Within DD-r²SCANH with spin-orbit coupling, K2UO4 (potassium monouranate) (No. 139) is found to have an excess of the least direct gap over the band gap by DD-r2SCANH of 0.47 eV.
Within r²SCAN, TaPmO4 (No. 14) is found to have a formation energy of -3.50 eV per atom.